Calculated properties

r2SCAN+rVV10//rev-vdW-DF2 run on reaction 8 AlH3(N(CH3)3)(g) + RuCl2(CO)3(g) → RuAl6(s) + 2 AlCl(g) + 8 N(CH3)3(g) + 3 CO(g) + 12 H2(g) (remark: this method missed its lab check, putting depositions too far uphill) finished: reaction energy without zero-point or thermal corrections = 1.85 eV, reaction free energy at 200 °C with each gas at 1 bar = -8.39 eV, reaction free energy at 300 °C with each gas at 1 bar = -10.36 eV, reaction free energy at 400 °C with each gas at 1 bar = -12.34 eV
optB88-vdW//r2SCAN+rVV10 run on pristine Mo(110), reaction MoO2Cl2 → MoO2Cl2* (between the inhibitors) at a full inhibitor layer of ethanethiol (bound by EtSH → C2H5S* + ½ H2; 5.9 per nm²), in-plane cell area 1.54 nm² (remark: not checked against measurements; the adsorbed precursor is ionized, so this holds only at about one per cell; the inhibitors move aside, over an unknown barrier; the top may be a constrained point on the way into the layer) finished: activation energy from the adsorbed state = 1.00 eV
transition-state theory on optB88-vdW//r2SCAN+rVV10 run on pristine Cu(111), reaction C4H9S* + H2O → BuSH + OH* at a full inhibitor layer of butanethiol (bound by BuSH → C4H9S* + ½ H2; 6.1 per nm²), 1.48 nm² slab cell, gas phase at 10 Pa (remark: r2SCAN+rVV10 missed its lab check on layers' densities and losses) finished: Arrhenius desorption energy E_des of the gaseous product, T = 250 °C = 0.86 eV, decadic logarithm of the rate constant for release of the gaseous product from the surface in s⁻¹ at 250 °C = 10.7
HSE06 run on polar orthorhombic (Pca21) HfO2 with Ce on 12.5% of the cation sites, with the dopants filling adjacent cation planes in turn, normal to the polar phase's b axis, stress-free, Hf28Ce4O64 cell, single domain, axis 1 the long one and 3 along the polarization as counted from fluorite (remark: not checked against measurements) finished: piezoelectric modulus e33 = -1.59 C m⁻², piezoelectric modulus e31 = -1.85 C m⁻², piezoelectric modulus e32 = -1.34 C m⁻², piezoelectric modulus e15 = -0.27 C m⁻², piezoelectric modulus e24 = 0.56 C m⁻²
rev-vdW-DF2//r2SCAN+rVV10 run on pristine Ru(0001), bis(ethylcyclopentadienyl)ruthenium adsorbed on a full inhibitor layer of 1,2-ethanedithiol (bound by ethanedithiol → C2H5S2* + ½ H2; 3.2 per nm²), in-plane cell area 1.57 nm² (remark: not checked against measurements) finished: E_ads of the molecule (negative = bound) = -0.66 eV
ωB97M-V/SMD//B3LYP-D4 with 12 explicit outer waters run on [Ni(P₂O₇)(H₂O)₄]2− in water, octahedral, triplet, ligand bound by 2 phosphoryl O; ligand, in any protonation state: pyrophosphate finished: total intrinsic atomic orbital (IAO) charge on the outer waters = -0.62 e
PBEsol ΔSCF on r2SCAN geometries run on β-Si₃N₄ (P6₃/m, No. 176), H at an interstitial site next to a missing Si atom, charge -3, atom: Si with 4 N at 1.62 to 1.79 Å, 2.9 Å from the defect (remark: such values missed their lab check; the frozen core may make Si's shifts 10 to 20% too large) finished: binding-energy shift of the Si 2p photoemission peak from its position in the defect-free material = -2.28 eV
r2SCAN+rVV10 run on amorphous SiO2 with 4.1 OH per nm², reaction O-H* + AlMe2(OiPr) → O-AlMe(OiPr)* + CH4 (AlMe2(OiPr) = isopropoxodimethylaluminium), 1.45 nm² cell (remark: one patch of a glass that a learned potential made; the slab has a lower form) finished: Al–O bond length of the newly formed bond in the product = 1.73 Å
HSE06 ΔSCF on r2SCAN+rVV10 geometries run on AlN(101̄0) (clean surface), surface Al atom (bonded to 3 N, and to C of the adsorbate; 0.2 Å above the adsorbate-free surface's top heavy atom) beside reacted SiHMe3 (split into C2H7Si (on Al and N) and CH3 (on Al)), adsorbed at a surface density of 1.08 × 10¹⁴ per cm² (remark: its lab check passed, but had no case like this; its calibration, in a metal, may not carry over; other products may be lower) finished: Al 2p3/2 XPS binding energy referred to the vacuum level of the surface before adsorption and calibrated to a single measured peak = 77.80 eV
rev-vdW-DF2 run on cyclo[C(CH₂CH₃)CH₂CH₂CH₂CH₂]* + * → cyclo[C(CH₂CH₃)CH₂CH₂CH₂CH]* + H* over Ir(211) (remark: not checked against measurements) finished: reaction energy at infinite separation of the adsorbed species = -1.03 eV
HSE06 on r2SCAN geometries run on amorphous In₂O₃, In atom (bonded to 5 O at 2.05 to 2.20 Å), pristine, quenched model 4 (remark: such values missed their lab check, which had only other elements; a learned potential made the glass) finished: ¹¹⁵In quadrupolar coupling constant C_Q = -225 MHz
r2SCAN run on amorphous Ga-Zn oxide (Ga:Zn = 5:1), Ga atom (neighbours O at 1.88, 1.94, 1.97 and 1.98 Å; H at 1.68 Å; nearest metal Ga at 2.81 Å; 1.68 Å from the defect) at interstitial H (charge -1; as H on metal; nearest metals Ga at 1.7 Å, Ga at 2.0 Å, Ga at 2.5 Å, Zn at 2.9 Å and Ga at 3.1 Å) (remark: such values missed their lab check; a learned potential made the glass; usually not the lowest form at this charge) finished: ⁷¹Ga NMR quadrupolar coupling parameter C_Q = -10.2 MHz, asymmetry parameter of the nuclear quadrupole interaction = 0.75
PBEsol run on RuSi (Pm3̄m, No. 221), Co incorporated on the Ru sublattice (remark: it's magnetic in only some functionals) finished: on-site magnetic moment of the Co point defect, component along the net moment of the supercell = 0.00 μB
B2GP-PLYP-D3(BJ)//ωB97X-D3(BJ) run on gas-phase dissociative ionization e⁻ + Rh(C5Me5)(cod) → Rh(cod) + C5Me5⁺ + 2 e⁻, cod: 1,5-cyclooctadiene (remark: not checked against measurements) finished: thermodynamic threshold energy at 0 K = 11.17 eV
HSE06 run on zinc-blende GeSi, F at an interstitial site, ordered structure, -1 charge state finished: 4th to 6th shortest F–Ge interatomic distance = 2.93 Å, F–Ge stretching force constant for the 4th to 6th nearest Ge atoms = 0.7 eV/Å²
LAK on r2SCAN geometries run on amorphous 3:1:2 indium-gallium-zinc oxide, O atom (bonded to 2 In, 1 Ga and 1 Zn at 1.84 to 2.36 Å), pristine, quenched model 2 (remark: such values missed their lab check; a learned potential made the glass) finished: oxygen-17 quadrupolar coupling C_Q = 3.13 MHz
TASK run on hydrogen interstitial near the interface between monoclinic HfO₂(001) and amorphous SiO₂, d = 0.5 Å from interface 1 into a-SiO₂, bonding: 1 O (q = +1), 2 Hf (q = -1) (remark: one site in one model; shallow levels aren't counted; its depth differs with its charge) finished: lowest-energy charge state with the Fermi level at the valence-band maximum of monoclinic HfO₂ = 1 e, lowest-formation-energy charge state for E_F at the conduction band edge of m-HfO₂ = -1 e
r2SCAN-D4//ωB97X-D3(BJ) run on gas-phase NH₃⁺ formation via e⁻ + InH₃(NH₃) → InH₃ + NH₃⁺ + 2e⁻ (remark: not checked against measurements) finished: thermodynamic threshold energy at 0 K = 10.69 eV
RPBE run on CrB-type HfAl (Cmcm, No. 63) (remark: not checked against measurements) finished: resistivity–mean free path product for transport along a, constant-λ approximation = 7.23 ×10⁻¹⁶ Ω m², ρ₀λ product along b (constant mean free path approximation) = 21.6 ×10⁻¹⁶ Ω m², c-axis ρ₀λ figure of merit in the constant-mean-free-path approximation = 20.1 ×10⁻¹⁶ Ω m², ρλ averaged over directions at constant λ = 12.8 ×10⁻¹⁶ Ω m²
r2SCAN run on amorphous 1:1:2 indium-gallium-zinc oxide, O atom (bonded to 1 In, 1 Ga and 2 Zn; to 1 In, 1 Ga and 1 Zn without the defect; 2.09 Å from the defect) at an O vacancy (charge +2; the missing O was bonded to 2 Ga and 1 Zn; nearest metals Ga at 1.7 Å, Zn at 1.9 Å, Ga at 1.9 Å, Zn at 3.3 Å and In at 3.3 Å) (remark: such values missed their lab check; a learned potential made the glass; the structure isn't a minimum in HSE06; includes a lasting rearrangement of the glass) finished: oxygen-17 quadrupolar coupling C_Q = 3.29 MHz, asymmetry parameter of the nuclear quadrupole interaction = 0.23
PBE0-D3(BJ)/SMD//B3LYP-D4 with 12 explicit outer waters run on aqueous equilibrium [TaO(OH)4(H2O)]⁻ + C3H4O4 ⇌ [TaO(C3H2O4)(OH)2(H2O)]⁻ + 2 H2O, ligand, in any protonation state: malonate (remark: not checked against measurements, and ωB97M-V/SMD's mean absolute error on binding constants is 1.8 log units) finished: log10 equilibrium constant (25 °C) = 11.0
r2SCAN run on regular O atom near the a-SiO₂/a-InGaZnO₄ interface (model 2), 4.4 Å into the amorphous InGaZnO4 from interface 2, total charge +1, reaction: O-H → H on another O, sought towards the channel's middle (remark: one path at one site in one model; not checked against measurements) finished: E_a (forward) = 0.93 eV
optB88-vdW//rev-vdW-DF2 run on Ti(C₂H₄)I₃* → TiI₃* + C₂H₄* step on the Al-terminated (110) facet of γ-TiAl (remark: the same calculation in rev-vdW-DF2 missed its lab check) finished: E_a from the adsorbed reactant = 0.43 eV
optB86b-vdW on r2SCAN geometries run on Ta2N (P-31m), Si migration by the vacancy mechanism, on Ta's site, paired with a vacancy of Ta (remark: the same calculation in r2SCAN missed its lab check) finished: activation energy of diffusion at a fixed vacancy concentration = 2.39 eV
r2SCAN run on NiSi (Pnma, No. 62), MnP-type, b < a < c, equibiaxial tensile strain in the (010) plane, relaxed along the plane normal finished: E_strain at 0.8% biaxial strain = 0.6 meV/atom, E_strain at 2% biaxial strain = 3.8 meV/atom, E_strain at 2.5% biaxial strain = 5.9 meV/atom, E_strain at 2.8% biaxial strain = 7.0 meV/atom, E_strain at 3% biaxial strain = 8.1 meV/atom, E_strain at 3.5% biaxial strain = 10.2 meV/atom
PBE0-D3(BJ)/SMD//B3LYP-D4 run on Si–C bond cleavage in Si(CH₂SiH₃)₂F-CH₂SiH₃ (SiC or SiCO cluster model) via acid hydrolysis with H₃O⁺ in water, extra explicit H2O: 3, etchant: 1 mol/L, pathway: direct, no adduct (remark: this method missed its lab check; the change with temperature is unreliable; probably too high, as the hydronium must stay beside the bond) finished: log10(k_Eyring/s⁻¹) per bond at 80 °C with 1 mol/L etchant = -13.3, log10(k_Eyring/s⁻¹) per bond at 160 °C with 1 mol/L etchant = -10.0
LAK on r2SCAN geometries run on indium gallium oxide (amorphous, 1 In per 1 Ga), O atom (neighbours Ga at 1.88 Å (which has 4 O), In at 2.06 Å (5 O), Ga at 2.17 Å (4 O); 2.84 Å from the defect) at an O vacancy holding one H (charge +1; as H on metal; the missing O was bonded to 1 In and 2 Ga; nearest metals Ga at 1.8 Å, Ga at 2.2 Å, In at 2.5 Å, Ga at 2.8 Å and In at 3.6 Å) (remark: such values missed their lab check; a learned potential made the glass) finished: oxygen-17 quadrupolar coupling C_Q = 5.02 MHz, asymmetry parameter of the nuclear quadrupole interaction = 0.67
ωB97M-V/SMD//B3LYP-D4 run on third intermediate in the aqueous cleavage of the Si-Sn bond of SiH2(OH)-SnH3 (a cluster model of SiGeSn) by HF, 3 further explicit waters, etchant at 1 mol/L, associative path; at this point: with the bond broken and a new group on the center finished: IAO net charge q(Si) of the central atom = 1.45 e, IAO charge on the leaving Sn = -0.03 e, Si-F Wiberg bond order (new bond) = 0.59
HSE06 run on anatase TiO2 (I41/amd), Mg migration by the interstitial mechanism, path: the lowest for long-range travel, charge +2 (remark: not checked against measurements) finished: minimum eigenvalue of ΔP_ij = P_ij(saddle) − ⟨P_ij(ground state)⟩, averaged over orientations, P being the elastic dipole tensor (positive for expansion) = -7.6 eV, ΔP_2 (ΔP_1 ≤ ΔP_2 ≤ ΔP_3), principal values of the saddle-point elastic dipole minus the orientation-averaged ground-state dipole, positive = expansive = 3.9 eV, highest principal value of the activation elastic dipole tensor (saddle point minus orientation-averaged ground state, positive for expansion) = 7.4 eV
HSE06+rVV10 on r2SCAN+rVV10 geometries run on one Mn atom on a free-standing trigonal-prismatic (1H) WS₂ monolayer missing two adjacent S atoms from its upper face, where the adatom comes to rest from above, 2D periodic sheet model with 79 atoms finished: ε_HOMO relative to E_vac on the atom's side = -5.72 eV, bottom empty electronic level, measured from the vacuum level on the side where the atom sits = -4.18 eV
HSE06 on r2SCAN geometries run on indium gallium oxide (amorphous, 1 In per 5 Ga), Ga atom (bonded to 5 O at 1.89 to 2.14 Å), pristine, quenched model 2 (remark: such values missed their lab check; a learned potential made the glass) finished: ⁷¹Ga NMR quadrupolar coupling parameter C_Q = -21.2 MHz
ωB97X-D3(BJ) run on gaseous CoH2(CO)3 (remark: a species has a lower, rearranged form) finished: dipole moment = 0.01 D